Computed values

[GGA-PBEsol] Ag6AlAs in Pmm2: DOS near EF (about ±0.2 eV) = 0.279 states/eV per atom